1. gas-phase reaction [Ga(tBu)3]2 → 2 Ga(tBu)3: PBE0-D3(BJ) (remark: the dimer is a loose pair) ΔH_diss(298 K) 37.1 kJ/mol, entropy of reaction at 298 K and 1 bar 190 J/(mol K)
2. substrate-free 1L-InSe with one adsorbed O atom: r2SCAN+rVV10 (remark: the same atoms are lower as another defect; not checked against measurements) binding energy of the free neutral atom to the sheet (positive if bound) 2.85 eV
3. In monomer on Co(0001): RPBE shortest distance to an Co atom at the transition state of the lowest-barrier hop 2.73 Å, saddle-point height over the outermost atom of the clean surface, lowest-energy hopping path 2.40 Å, q_Bader at the saddle point of the easiest hop 0.36 e, adatom spin moment magnitude (Hirshfeld) at the lowest-barrier hopping saddle point 0.13 μ_B
4. Pt5HgP in P4/mmm, tetragonal, r2SCAN structure: r2SCAN with spin–orbit coupling ballistic conductance per unit area across the (001) plane 0.375 ×10¹⁵ S/m², ballistic conductance per unit area across the (100) plane 0.445 ×10¹⁵ S/m², ballistic conductance per unit area across the (110) plane 0.443 ×10¹⁵ S/m², ballistic conductance per unit area across the (101) plane 0.441 ×10¹⁵ S/m², ballistic conductance per unit area across the (111) plane 0.446 ×10¹⁵ S/m²
5. B-substituted wurtzite Al0.67Sc0.33N (8.33% cation-site substitution), (0001) film at +2% biaxial strain, one quasi-random Al28Sc16B4N48 cell: PBEsol (remark: the same calculation in r2SCAN+rVV10 missed its lab check) ε∞ perpendicular to c 5.63, electronic dielectric constant along [0001] 6.03
6. C in Fd-3m, cubic, full 60° dislocation, Burgers vector 1/2⟨110⟩, line along ⟨110⟩, glide plane (111), core structure: glide set, with a 5/7 ring and its core atoms paired along the line, dipole array with cores 12 Å apart: r2SCAN (remark: not checked against measurements) dislocation core energy per unit length (core radius rc = b) 1.165 eV/Å, line energy of the dislocation, sum of core energy and elastic strain energy 3.746 eV/Å, elastic energy prefactor Kb²/(4π) of the dislocation line 1.817 eV/Å, volume change per unit length of dislocation 2.1 Å³/Å
7. Sc-site Zn at the [001] symmetric tilt Σ5 (210) boundary in the L1₂ intermetallic Al3Sc, one solute atom per 1.12 nm²: r2SCAN (remark: not checked against measurements; the solute relaxes over 1 Å off that site) lowest segregation energy, referenced to a substitutional site in bulk Al3Sc (negative values favour segregation) -0.98 eV
8. two-atom system of uncharged Ag and Te in free space, lowest electronic state found, spin-unrestricted: scalar-relativistic PBE0 (remark: unlike r2SCAN's) 2M_S at R = 0.45 Å 3
9. amorphous oxide with a metal composition of In:Ga:Zn = 10:1:1, O atom (of a hydroxyl; neighbours Zn at 1.97 Å (which has 4 O), In at 2.28 Å (6 O), In at 2.45 Å (6 O); H at 0.992 Å; 0.99 Å from the defect) at interstitial H (charge -1; as a hydroxyl; nearest metals In at 2.6 Å, Zn at 2.6 Å, In at 2.7 Å, In at 2.8 Å and Zn at 2.9 Å): LAK ΔSCF on r2SCAN geometries (remark: a learned potential made the glass; it may ionize in a larger cell; metals trap two of the electrons, and in HSE06 such forms are almost never as stable as charge +1; without the cell's charged background, about 0.2 eV higher per unit of positive charge) O 1s core-level shift (CLS) from the mean O binding energy in the pristine film 1.54 eV
10. an N vacancy near the interface of SiO2 on Si3N4, 6.2 Å into the amorphous Si3N4 from interface 2, at a site bonded to 3 Si: HISS (remark: one site in one model; a nearby site is lower; a lower state of another sort isn't counted; includes a wider rearrangement of the stack; not converged with the cell's size; the same calculation in HSE06 missed its lab check) Fermi level above the amorphous Si3N4 VBM at which charge states +3 and +1 have equal formation energy 1.14 eV
11. bond scission of adsorbed CH2NH2 that gives CHNH2* and H* on molybdenum (111): harmonic transition-state theory on r2SCAN+rVV10//rev-vdW-DF2 (remark: the same calculation in rev-vdW-DF2 missed its lab check on barriers) decadic logarithm of the forward rate coefficient in s⁻¹ at 200 °C 6.8, decadic logarithm of the forward rate coefficient in s⁻¹ at 300 °C 7.9, decadic logarithm of the forward rate coefficient in s⁻¹ at 400 °C 8.7, log10 of the reverse rate constant in s⁻¹ at 300 °C, per site at unit coverages 6.7
12. hydroxylated wurtzite ZnO(0001), with 5.6 bridging OH per nm², after adsorbing 3.7 HCl per nm², removal of one surface atom as H2O(g), 1.08 nm² cell: RPBE//r2SCAN+rVV10 (remark: not checked against measurements; a rebuilt layer, which a real surface needn't reach; an upper bound; the polar slab has an unscreened field) E_removal (easiest site found, any ligands from the surface) 0.77 eV
13. amorphous oxide with a metal composition of In:Ga:Zn = 1:3:2, Zn atom (bonded to 5 O; 3.56 Å from the defect) at an O vacancy (charge +2; the missing O was bonded to 1 In, 1 Ga and 2 Zn; nearest metals In at 2.4 Å, Zn at 2.5 Å, Zn at 2.8 Å, Ga at 3.0 Å and Ga at 3.3 Å): HSE06 on r2SCAN geometries (remark: such values missed their lab check; a learned potential made the glass) ⁶⁷Zn quadrupolar coupling constant C_Q 17.1 MHz
14. the reaction Al(N(CH3)2)3Cl* → Al(N(CH3)2)3* + Cl* on Al/Ir-terminated IrAl(110): optB88-vdW//rev-vdW-DF2 (remark: the same calculation in rev-vdW-DF2 missed its lab check) ETS − EIS, with the adsorbed reactant as initial state 1.30 eV
15. two-atom system of uncharged Rb and Nb in free space, lowest electronic state found, relative to the separate atoms: scalar-relativistic r2SCAN (remark: not checked against measurements) pair potential V(r) at r = 0.7 Å 748.0 eV, pair potential V(r) at r = 0.8 Å 473.3 eV, pair potential V(r) at r = 0.9 Å 307.0 eV, pair potential V(r) at r = 1 Å 201.1 eV, pair potential V(r) at r = 1.1 Å 133.7 eV, pair potential V(r) at r = 1.2 Å 89.44 eV
16. fcc Cu(111)/S/fcc Cu(111) junction with 3 S atoms per nm², listed from the bottom up, close-packed rows parallel, the two leads twinned: r2SCAN (remark: an idealized interface) mean net atomic charge of interlayer S (Bader analysis) -0.76 e, min. S-Cu interatomic distance, d_min 2.32 Å